## oxygen vacancy in 3:1:1 amorphous In-Ga-Zn oxide (In:Ga:Zn cation ratio), Fermi level at the conduction band minimum, against ½O2
HSE06 (relaxed in HSE06) results
remark: a learned potential made the glass; not checked against measurements
standard deviation over samples of the lowest formation energy plus long-range migration barrier (charge +2): 0.27 eV

## Si(111):Br, reaction H2(g) + Br* → H* + HBr(g) (exchange with a surface group; the two bonds swap partners) at a surface Si atom, 1.15 nm² cell
transition-state theory on HSE06-D3(BJ)//r2SCAN+rVV10 with a CCSD(T) cluster correction results
remark: not checked against measurements; a higher saddle may lie on the way
log10 of the rate of crossing the barrier in s⁻¹ (from the gas at 1 Torr, per free site, 400 °C): -15.0
log10 of the rate of crossing the barrier in s⁻¹ (from the gas at 1 Torr, per free site, 600 °C): -10.6
log10 of the rate of crossing the barrier in s⁻¹ (from the gas at 1 Torr, per free site, 800 °C): -7.9
log10 of the rate of crossing the barrier in s⁻¹ (from the gas at 1 Torr, per free site, 1000 °C): -6.0

## Mg_6 cluster on monolayer WSe2, unreacted with the surface
r2SCAN+rVV10 results
remark: this method missed its lab check; rests on an intact structure that is metastable against reacting with the surface
energy of the heaped or upright form less the flat-lying form: 0.07 eV

## a-SiO2 (4.1 OH/nm²), C atom (bonded to 3 H and Al; one of 2 alike) of intact adsorbed AlMe2Cl, coverage 0.69 per nm²
r2SCAN ΔSCF on r2SCAN+rVV10 geometries results
remark: its lab check passed, but had no case like this; one small patch, and a learned potential made the glass; the surface is metastable, as it has a lower form
core-level C 1s binding energy (from the vacuum level of the adsorbate-free surface, calibrated to one measured line): 288.50 eV

## β-Si3N4(0001) (NH2: 6.0 nm⁻², NH: 6.0 nm⁻²), band of the antisymmetric N-H stretch of weakly hydrogen-bonded NH2 bonded to Si (2 modes per cell) at the reacting site before the step N-H* + SiMe3Cl → N-SiMe3* + HCl, 1.5 nm² cell
r2SCAN+rVV10 results
remark: such values missed their lab check in r2SCAN+rVV10
harmonic wavenumber (intensity-weighted mean): 3600 cm-1
harmonic wavenumber with D in place of H: 2654 cm-1

## Os (space group P6_3/mmc)
RPBE on rescaled r2SCAN geometries results
bulk density of states at the Fermi level: 0.629 states/(eV atom)

## the first intermediate in the aqueous cleavage of the Si-N bond of Si(OH)3-NHSiH3 (a cluster model of silicon nitride) by H2O2 (keeping its O-O bond), 3 further explicit waters, etchant at 1 mol/L, associative path; at this point: adduct
ωB97M-V/SMD//B3LYP-D4 results
Si-N Wiberg bond order (bond to the leaving group): 0.65
intrinsic atomic orbital charge on the central Si: 1.81 e
intrinsic atomic orbital charge on the leaving N: -1.15 e

## ferroelectric orthorhombic HfO2, C_i center
hybrid DFT (HSE06) results
remark: a lower state may be missing; a charge may not be stable; the host's gap may be too narrow; this method missed its lab check
transition level above valence band (+2/+1): 3.30 eV
transition level below conduction band (+2/+1): 2.77 eV
transition level above valence band (+1/0): 3.41 eV
transition level below conduction band (+1/0): 2.66 eV
transition level above valence band (0/-1): 3.68 eV
transition level below conduction band (0/-1): 2.39 eV

## amorphous phase of Si2N2O, reaction Si-N + HF → Si-F + H-N of one molecule with one Si-N bond, at one 1.63 Å bond picked for a low transition state, with the attacked Si bonded to 3 N and 1 O, and the leaving N to 2 Si at an angle of 126° to the bond
r2SCAN+rVV10 results
remark: a learned potential made the glass; the molecule splits at another bond first; the attacked bond doesn't fully break
zero-point correction to the reaction energy (from the free gas and the empty glass): 0.12 eV

## clean W(110) surface, surface W atom (bonded to 10 W, and to N of the adsorbate; level with the adsorbate-free surface's top heavy atom; one of 4 alike) beside reacted NO (split into N (on W) and O (on W)), coverage 0.88 per nm²
r2SCAN ΔSCF on r2SCAN+rVV10 geometries results
remark: its lab check passed, but had no case like this; other products may be lower
core-level W 4f7/2 binding energy (from the Fermi level, calibrated to one measured line): 31.43 eV
core-level W 4f7/2 binding-energy shift (relative to the substrate's own line): 0.04 eV
initial-state part of the W 4f7/2 shift (relative to the substrate's own line): 0.07 eV
final-state (screening) part of the W 4f7/2 shift (relative to the substrate's own line): -0.03 eV

## ZrHfO4 (space group Cmmm), S_O center, on the 4j site with 2 Hf + 1 Zr neighbours at a mean 2.10 Å, in the growth that favours it most, with chemical potentials relative to the elements of -0.11 eV for S and -2.95 eV for O
r2SCAN with HSE06 band edges results
remark: the host itself is unstable; the chemical potentials are unsure; not checked against measurements
formation energy with Fermi level at valence band top (charge +4): -5.61 eV
formation energy with Fermi level at valence band top (charge +2): -1.12 eV
formation energy with Fermi level at valence band top (charge +1): 0.43 eV
formation energy with Fermi level at valence band top (charge 0): 1.87 eV
formation energy with Fermi level in mid gap: 1.87 eV

## gas-phase dissociation Sr(C5Me5)⁺ → Sr + C5Me5⁺
ωB97M-V//ωB97X-D3(BJ) results
remark: not checked against measurements
dissociation energy at 0 K: 4.72 eV

## SiMe2Cl2 adsorbed on fluorinated α-Al2O3(0001), with 15.3 bridging F per nm², coverage 0.73 per nm², intact
r2SCAN+rVV10 results
remark: not checked against measurements
adsorption energy (negative if bound): -0.33 eV

## dissociative electron ionisation of isolated Co(PF3)3 (products: Co(PF3)2, PF3⁺, 2 e⁻)
PBE0-D3(BJ)//ωB97X-D3(BJ) results
remark: not checked against measurements; the double hybrid and the other functionals disagree
thermochemical threshold energy at 0 K: 12.80 eV

## adsorbate layer of NH2 on NbSi2(10-12) with Si termination, 1.53 nm² cell
rev-vdW-DF2 results
remark: not checked against measurements
mean formation energy per adsorbate (0.7 per nm², against NH3(g) and H2(g)): -1.27 eV
mean formation energy per adsorbate (2.0 per nm², against NH3(g) and H2(g)): -1.23 eV
mean formation energy per adsorbate (3.9 per nm², against NH3(g) and H2(g)): -1.07 eV
mean formation energy per adsorbate (5.9 per nm², against NH3(g) and H2(g)): -0.89 eV

## amorphous gallium-zinc oxide (1:1 Ga:Zn), O atom (bonded to 3 Zn; 2.57 Å from the defect) at interstitial H (charge -1; as H on metal; nearest metals Zn at 1.7 Å, Zn at 1.9 Å, Zn at 2.3 Å, Zn at 2.8 Å and Zn at 3.0 Å)
LAK on r2SCAN geometries results
remark: such values missed their lab check; a learned potential made the glass; usually not the lowest form at this charge; includes a lasting rearrangement of the glass
quadrupole coupling C_Q of ¹⁷O: 3.77 MHz